When Zn₂NiO₃ [P3̄m1, trigonal] is calculated with PET-OMat-S (machine-learned potential), the volume is 9.9 Å³/atom.
When PdAg₃Au₂Sn₂ [Pm, monoclinic] (with the lattice vectors of PdAg₃Cu₂Sn₂) is calculated with DFT (PBE), the density of states within about 0.2 eV of the Fermi level is 0.286 states/eV per atom.